[PBEsol] Rh (Fm-3m), adsorbed C* on the (111) facet, unreconstructed, with the B step (close-packed, with a triangular microfacet), on the vicinal (332) surface with terraces 12.3 Å wide, one C per 8.0 Å of step, with C at the step, bonded to 2 Rh of the step's edge and 1 Rh of the step's foot: vertical distance above the unrelaxed step edge = -0.25 Å, lateral offset from the unrelaxed step edge toward the lower terrace = 1.26 Å, minimum C-Rh distance = 1.89 Å